Calculated properties

crystal & space group & system & functional & remark & result \\
\hline
H-transfer step from adsorbed AlHF to the Ru(0001) surface, AlHF* → AlF* + H* & - & - & r²SCAN+rVV10//rev-vdW-DF2 & this method puts whole depositions too far uphill & reaction energy with each species adsorbed separately -0.05 eV \\
Al(C2H5)Cp adsorbed on Al/Co-terminated CoAl(110) & - & - & r²SCAN+rVV10//rev-vdW-DF2 & the same calculation in rev-vdW-DF2 missed its lab check; the slab's lower magnetic state isn't used & formation energy E$_{f}$ with respect to solid aluminum and gaseous CH$_{4}$ and H$_{2}$ 4.73 eV \\
O-vacancy defect with H and F added, near the a-Al$_{2}$O$_{3}$/a-InGaZn$_{4}$O$_{7}$ heterointerface & - & 0.2 Å into the a-Al$_{2}$O$_{3}$ from interface 1 & DFT-HSE06 & one site in one model; this method missed its lab check & A$_{iso}$(1H) of the atom with the highest spin population, q = +1 940.7 MHz \\
underdense amorphous InGaZnO$_{4}$ of density 5.53 g/cm³ & - & Ga atom (bonded to 4 O; 3.37 Å from the defect) at an O vacancy holding one H (charge -1; as H on metal; the missing O was bonded to 1 In and 2 Zn; nearest metals Zn at 1.2 Å, In at 1.9 Å, Zn at 2.1 Å, Ga at 3.1 Å and Zn at 3.7 Å) & HSE06 on r²SCAN geometries & such values missed their lab check; a learned potential made the glass; metals trap two of the electrons, and in HSE06 such forms are almost never as stable as charge +1; includes a lasting rearrangement of the glass; the sign means little, as η is near 1 & gallium-71 quadrupolar coupling C_Q -20.5 MHz \\
amorphous SiO$_{2}$ after drying, with exposed, strained Si and a free OH coverage of 1.4 per nm² & - & reaction SiH4 → SiH3* + H* (opening one of the surface's Si-O bonds), 1.45 nm² periodic slab model & ωB97M-V//r²SCAN+rVV10 & r2SCAN+rVV10 missed its lab check on barriers; one patch of a glass that a learned potential made; the slab has a lower form & transition-state energy relative to the adsorbed state 0.44 eV; energy of the transition state with respect to the separated reactants 0.10 eV \\
clean GaN(10-10) & - & C atom (bonded to 2 O and C, and to N of the surface) of intact adsorbed acetic acid, areal coverage of 1.01 per square nanometer & PBEsol ΔSCF on r²SCAN+rVV10 geometries & not checked against measurements; at best metastable, as a reacted form is lower & ΔBE(C 1s) vs. C bonded to 2 O and C in AcOH(g) -2.50 eV \\
the gas-phase reaction [Zn(NCO)2]2 → 2 Zn(NCO)2 & - & - & PBE0-D3(BJ) & not checked against measurements & enthalpy of dissociation at 298 K 112.2 kJ/mol; ΔS of reaction at T = 298 K and p = 1 bar 175 J/(mol K) \\
AlB2-type TaB2 & P6/mmm & - & r²SCAN + Boltzmann transport with electron-phonon scattering & this method missed its lab check & ρ$_{a}$(295 K), phonon-limited 11.6 micro-ohm cm; phonon-limited electrical resistivity along c at 295 K 11.3 micro-ohm cm; phonon-limited electrical resistivity at 295 K from the direction-averaged conductivity 11.5 micro-ohm cm; electron mean free path λ at 295 K, from the ρλ product and the phonon-limited resistivity 4.99 nm \\